Calculated properties

According to PBEsol ΔSCF on r2SCAN+rVV10 geometries, a surface Ti atom (bonded to 5 N, and to Cl of the adsorbate; level with the adsorbate-free surface's top heavy atom; one of 4 alike) beside intact adsorbed MoCl5 on bare, unpassivated (100) TiN (at a coverage of 0.86/nm²) (remark: its lab check passed, but had no case like this; may be in another magnetic state; its calibration, in a metal, may not carry over) has a core-level Ti 2p3/2 binding energy (from the Fermi level, calibrated to one measured line) of 454.84 eV.

At the B2GP-PLYP-D3(BJ)//ωB97X-D3(BJ) level, the gas-phase dissociative ionization e⁻ + Ta(CH2Ph)Cl4 → TaCl4⁺ + CH2Ph + 2 e⁻ (remark: not checked against measurements; spin-contaminated) shows a thermochemical threshold energy at 0 K of 9.43 eV.

According to r2SCAN+rVV10, H2 adsorbed on a full inhibitor layer of ethanethiol (bound by EtSH → C2H5S* + ½ H2; 6.3 per nm²) on Ru (0001), bare (cell footprint 1.57 nm²) has a shortest distance from the molecule's H to the surface's H of 2.39 Å and a net Bader charge of the adsorbed molecule of 0.00 e.

At the transition-state theory on optB88-vdW//r2SCAN+rVV10 level, methoxo(methyl)bis(methylcyclopentadienyl)hafnium adsorbed on a-SiO<sub>2</sub> surface terminated by 4.1 Si-CH<sub>3</sub> nm⁻² (cell footprint 1.45 nm²) (remark: not checked against measurements; one patch of a glass that a learned potential made; the slab may have a lower form) shows a Arrhenius activation energy of molecular desorption (250 °C) of 0.86 eV, a log10 of the rate constant of molecular desorption in s⁻¹ (150 °C) of 8.1, a log10 of the rate constant of molecular desorption in s⁻¹ (250 °C) of 10.1, a log10 of the rate constant of molecular desorption in s⁻¹ (350 °C) of 11.4 and a log10 of the rate constant of molecular desorption in s⁻¹ (450 °C) of 12.3.

At the ωB97X-D3(BJ) level, an intermediate species in the vapor-phase ligand exchange of TiF<sub>4</sub> with AlH(CH<sub>3</sub>)<sub>2</sub> producing TiHF<sub>3</sub> and Al(CH<sub>3</sub>)<sub>2</sub>F (singlet state, after bond formation but before bond cleavage) shows a Al-F distance (bond that the reaction forms) of 1.80 Å and a Al-F Mayer bond order (bond that the reaction forms) of 0.60.

At the PBE0-D3(BJ)//ωB97X-D3(BJ) level, the gas-phase DEA reaction CH<sub>2</sub>SiH<sub>3</sub> + e⁻ → SiH<sub>2</sub>CH<sub>2</sub> + H⁻ (parent molecule: silylmethyl radical) (remark: not checked against measurements) shows a thermochemical threshold energy at 0 K of 1.84 eV.

At the RPA+rSE@PBEsol//r2SCAN+rVV10 level, CH4 adsorbed on Si0.5Ge0.5(100)-(2×1), with one H on each dimer atom (coverage 0.82 per nm², intact) (remark: not checked against measurements; one random arrangement of the alloy) shows an adsorption energy (negative if bound) of -0.14 eV.

According to ωB97M-V/SMD//B3LYP-D4, the third intermediate in the aqueous cleavage of the Si-N bond of SiF3-N(SiH3)2 (a cluster model of silicon nitride) by water (helped by HF) (3 further explicit waters, etchant at 1 mol/L, associative path; at this point: adduct) (remark: a structure keeps a stray imaginary mode) has a Si-N Wiberg bond order (bond to the leaving group) of 0.41, an intrinsic atomic orbital charge on the central Si of 1.97 e, an intrinsic atomic orbital charge on the leaving N of -1.09 e and a Si-O Wiberg bond order (new bond) of 0.44.

According to ωB97X-D3(BJ), the gas-phase reaction WCl5 + Si(OH)2(OSiH3)2 → W(OSi(OH)(OSiH3)2)Cl4 + HCl (second reactant: a molecular model of a geminal silanol; surface modeled: silica) has an activation entropy at 298 K and 1 bar (from separated reactants, doublet path) of -205.8 J/(mol K) and a zero-point contribution to the activation enthalpy (from separated reactants, doublet path) of -7.4 kJ/mol.

At the DFT (PBEsol) level, Ga- and Nb-codoped o-ZrO<sub>2</sub> (Pca2₁), Ga at 6.25% and Nb at 6.25% of the cation sublattice (zero stress, single Zr<sub>28</sub>Ga<sub>2</sub>Nb<sub>2</sub>O<sub>64</sub> SQS, single domain, axis 1 ∥ long axis, axis 3 ∥ P (fluorite reference)) (remark: not checked against measurements) shows a piezoelectric constant d33 of -2.3 pm/V, a piezoelectric constant d31 of -5.3 pm/V, a piezoelectric constant d32 of -3.3 pm/V, a piezoelectric constant d15 of -4.9 pm/V, a piezoelectric constant d24 of 13.0 pm/V and a piezoelectric constant d33,f of a clamped film (along c) of -4.78 pm/V.

At the ωB97X-D3(BJ) level, gaseous AlH3(NMe3)⁺ (doublet, cation of: trihydrido(trimethylamine)aluminium) shows a largest H-Al-N angle of 115 degrees.

At the B2GP-PLYP-D3(BJ)//ωB97X-D3(BJ) level, dissociative electron ionisation of an isolated IrOBr molecule giving neutral IrO, Br⁺ and 2 outgoing electrons (remark: not checked against measurements; a ground state's spin is unsure) shows a thermochemical threshold energy at 0 K of 15.37 eV.